A substitutional Ga impurity at the Si site (Ga_Si) (site 7 of 8) in ordered Si0.5Ge0.5 [P2_1, No. 4] (1-in-16 replacement) was studied in PBE, where its substitutional energy equals 0.27 eV.